{"compound": "amorphous indium-gallium oxide (2:1 In:Ga)", "system": "O atom (of a hydroxyl; neighbours Ga at 1.98 Å (which has 3 O), In at 2.28 Å (5 O), In at 2.30 Å (6 O); H at 1.009 Å; 1.01 Å from the defect) at interstitial H (charge -1; as a hydroxyl; nearest metals Ga at 2.4 Å, In at 2.7 Å, In at 2.8 Å, In at 2.8 Å and In at 3.2 Å)", "method": "r2SCAN", "remark": "such values missed their lab check; a learned potential made the glass; it may ionize in a larger cell; metals trap two of the electrons, and in HSE06 such forms are almost never as stable as charge +1; the sign means little, as η is near 1", "electric quadrupole coupling constant C_Q of the O-17 nucleus [MHz]": 4.24, "quadrupolar asymmetry parameter ηQ": 0.80}
{"compound": "Ga2O3 with an amorphous structure", "system": "O atom (bonded to 3 Ga; to 2 Ga without the defect; 3.66 Å from the defect) at interstitial H (charge -1; as a hydroxyl; nearest metals Ga at 2.6 Å, Ga at 2.6 Å, Ga at 2.8 Å, Ga at 2.9 Å and Ga at 3.1 Å)", "method": "HSE06 on r2SCAN geometries", "remark": "such values missed their lab check; a learned potential made the glass; metals trap two of the electrons, and in HSE06 such forms are almost never as stable as charge +1; includes a lasting rearrangement of the glass", "electric quadrupole coupling constant C_Q of the O-17 nucleus [MHz]": 5.08}
{"compound": "InGaZnO4 with an amorphous structure", "system": "O atom (bonded to 1 Ga and 2 Zn; 3.25 Å from the defect) at an O vacancy (charge +2; the missing O was bonded to 1 In, 1 Ga and 1 Zn; nearest metals In at 2.2 Å, Ga at 2.4 Å, Zn at 2.7 Å, Zn at 2.8 Å and In at 3.2 Å)", "method": "LAK on r2SCAN geometries", "remark": "such values missed their lab check; a learned potential made the glass", "electric quadrupole coupling constant C_Q of the O-17 nucleus [MHz]": 3.97}
{"compound": "In2O3 with an amorphous structure", "system": "O atom (bonded to 3 In; 2.72 Å from the defect) at an O vacancy holding two H (charge +2; as one H on metal and a hydroxyl; the missing O was bonded to 4 In; nearest metals In at 2.0 Å, In at 2.1 Å, In at 2.7 Å, In at 2.8 Å and In at 3.8 Å)", "method": "LAK on r2SCAN geometries", "remark": "such values missed their lab check; a learned potential made the glass", "electric quadrupole coupling constant C_Q of the O-17 nucleus [MHz]": 4.99}